First-principles data

Q: What does PBEsol ΔSCF on r2SCAN+rVV10 geometries give for a W atom (in Cl4W; bonded to 4 Cl, and to 4 Pd of the surface) of the adsorbed product of the step WCl5 → WCl4* + Cl* on bare (111)-oriented palladium surface (adsorbate coverage of 0.95 per nm²) (remark: not checked against measurements; the product may have lower forms; less sure for a transition metal in a compound)?
A: The XPS chemical shift of W 4f7/2 vs. W bonded to 6 F in WF6(g) (adsorbate-free surface work function added) is -7.17 eV.

Q: What does PBEsol ΔSCF on r2SCAN+rVV10 geometries give for a W atom (in Cl3W; bonded to 3 Cl, and to 6 Al of the surface) of the adsorbed product of the step WCl4* → WCl3* + Cl* (earlier: WCl5 dissociates at its bond to Cl) on bare (111)-oriented aluminum surface (adsorbate coverage of 0.91 per nm²) (remark: not checked against measurements; the product may have lower forms; less sure for a transition metal in a compound)?
A: The XPS chemical shift of W 4f7/2 vs. W bonded to 6 F in WF6(g) (adsorbate-free surface work function added) is -10.29 eV.

Task: estimate the RPBE ΔSCF on r2SCAN+rVV10 geometries result for a W atom (bonded to O and 4 Cl, and to 2 Ir of the surface) of intact adsorbed WOCl4 on bare (111)-oriented iridium surface (adsorbate coverage of 0.98 per nm²) (remark: not checked against measurements; partly dissociated, with a bond stretched by over 18%; at best metastable, as a reacted form is lower; less sure for a transition metal in a compound).
Answer: E_B(W 4f7/2) + φ(adsorbate-free surface) − E_B(W 4f7/2 of gaseous WOCl4, site bonded to O and 4 Cl) -4.18 eV